Simulation summary

Calculations on HfRhGe (P-62m) (+2% biaxial strain in the (0001) plane, other dimensions held) with r2SCAN (remark: doubtful) yield a strain energy per atom of 15.34 meV/atom.
With MACE-MPA-0 (machine-learned potential), we obtain for Sn2GeSiO8 (Cmmm) (+4.5% biaxial strain in the (001) plane) a strain energy per atom of 38.29 meV/atom and a mean in-plane normal stress in the tension-positive convention of 11.51 GPa.
With MACE-MPA-0 (machine-learned potential), we obtain for NbRuSr$_{2}$O$_{6}$ (P4/mmm) (ε = +2% along [110], all other strain components zero) a strain energy per atom of 3.995 meV/atom and a uniaxial stress (tension positive) of 4.722 GPa.
Calculations on Hf$_{3}$Al$_{4}$C$_{6}$ (R-3m) ((0001) plane strained biaxially by -2.25%) with PET-OMAD-S (machine-learned potential) yield a strain energy per atom of 18.01 meV/atom and a mean in-plane normal stress in the tension-positive convention of -11.30 GPa.
Calculations on CoFeSi (P-3m1) ((0001) in-plane biaxial strain of +2.4%, no out-of-plane cell relaxation) with PET-OMat-S (machine-learned potential) yield a strain energy per atom of 17.82 meV/atom and a mean in-plane normal stress in the tension-positive convention of 10.30 GPa.
Calculations on ZrTi3O8 (P1) (+1% biaxial strain in the (001) plane, other dimensions held) with rigid-ion Morse (force field) (remark: doubtful) yield a strain energy per atom of 3.025 meV/atom and a mean in-plane normal stress in the tension-positive convention of 3.835 GPa.
With PBEsol, we obtain for Sn$_{5}$Si$_{3}$ (Cm) ([010], [001] shear strain component = +2.25%) a strain energy per atom of 1.387 meV/atom and a shear stress of 0.707 GPa.
Calculations on rhombohedral perovskite NbKO$_{3}$ (uniaxial strain ε = -2% along [0001]) with PBE yield a strain energy per atom of 3.360 meV/atom and a uniaxial stress (tension positive) of -3.832 GPa.
With EAM (force field), we obtain for TiW (Cmmm) (-2% biaxial strain in the (001) plane) a strain energy per atom of 16.80 meV/atom and a mean in-plane normal stress in the tension-positive convention of -8.330 GPa.
With PET-OMat-S (machine-learned potential), we obtain for CdPbSeTe (R3m) (ε = +1.6% along [0001], all other strain components zero) a strain energy per atom of 1.344 meV/atom and a uniaxial stress (tension positive) of 0.833 GPa.
With PET-OMat-S (machine-learned potential), we obtain for SnZn$_{4}$SiO$_{8}$ (I-4) ((110) plane strained biaxially by -1%) a strain energy per atom of 1.407 meV/atom and a mean in-plane normal stress in the tension-positive convention of -1.728 GPa.
With PBE, we obtain for InGaAl2N4 (I-42m) (+2.25% shear strain between [100] and [001]) a strain energy per atom of 2.549 meV/atom and a shear stress of 2.996 GPa.